Calculated properties

Formula; Case; Functional; Remark; Result
amorphous In-Ga-Zn oxide (In:Ga:Zn = 3:1:2); "O atom (bonded to 1 In and 3 Zn; 3.05 Å from the defect) at interstitial H (charge -1; as a hydroxyl; nearest metals Zn at 2.2 Å, In at 2.4 Å, In at 2.6 Å, In at 2.7 Å and Ga at 3.0 Å)"; r2SCAN; "such values missed their lab check; a learned potential made the glass; metals trap two of the electrons, and in HSE06 such forms are almost never as stable as charge +1"; "¹⁷O C_Q -1.65 MHz; quadrupolar asymmetry parameter η_Q 0.48"
amorphous InGaZnO4 quenched at 3 K/ps; "O atom (bonded to 2 In and 2 Zn; 2.95 Å from the defect) at interstitial H (charge +1; as a hydroxyl; nearest metals Zn at 2.4 Å, Zn at 2.4 Å, In at 2.6 Å, Zn at 2.7 Å and In at 2.9 Å)"; r2SCAN; "not checked against measurements; a learned potential made the glass; without the cell's charged background, about 0.2 eV higher per unit of positive charge; with the core hole its sign may differ"; "initial-state chemical shift of the O 1s binding energy from its mean in the defect-free film -0.09 eV; O 1s binding energy shift without final-state effects, relative to the same atom in the absence of the defect -0.01 eV"